First-principles data

A neutral vacant Se site (site 7 of 8) in Sn₄PtS₂Se₈ (space group P3m1) (45 atoms per supercell) was studied in vdW-DF2, where its computed energy separation between the highest filled and lowest empty states equals 0.149 eV.
Te substituting for Sb (site 3 of 4) in In6PAsSb4 (space group P1) (1 in 8) was studied in HSE, where its computed energy separation between the highest filled and lowest empty states equals 0.000 eV.
A neutral vacant P site (next to 2 Al and 2 In) in In₃Al₃P₂Sb₄ (space group P1) (24 atoms per supercell) was studied in HSE, where its computed energy separation between the highest filled and lowest empty states equals 0.000 eV.
Within DFT-LDA, a Rb substitutional on Ba in BaAuSb (space group P6₃/mmc) (1 of 8 replaced) is found to have a computed energy separation between the highest filled and lowest empty states of 0.000 eV.
A neutral Tl vacancy in FrTl2F7 (space group Cmmm) (30-atom cell) was studied in DD-r2SCANH, where its computed energy separation between the highest filled and lowest empty states equals 4.558 eV, its M_tot per cell equals 3 Bohr magnetons and its maximum atom-resolved spin moment equals 0.834 Bohr magnetons.
A neutral Sn-on-Pb antisite (site 2 of 2) in Pb₂CdSnS₄ (space group Pmm2) (32 atoms per supercell) was studied in HSE, where its computed energy separation between the highest filled and lowest empty states equals 0.169 eV.
Within HSE, a Sn substitutional on As in Ga₄As₃Bi (space group P4̄3m) (1 of 12 replaced) is found to have a computed energy separation between the highest filled and lowest empty states of 0.000 eV.
Within DD-PBE0, a P substitutional on O in LiFeC₂O₆ (space group R3̄) (1 of 24 replaced) (remark: not the ground state) is found to have a computed energy separation between the highest filled and lowest empty states of 0.965 eV, a M_tot per cell of 17 Bohr magnetons and a maximum atom-resolved spin moment of 4.175 Bohr magnetons.